{"compound": "Be2GaAlSbAsTe2", "space_group": "R3m", "system": "interstitial H", "method": "the study of a defect (r2SCAN+rVV10, against HSE06's band edges)", "defect formation energy at mid-gap under the most favorable growth conditions [eV]": 1.14}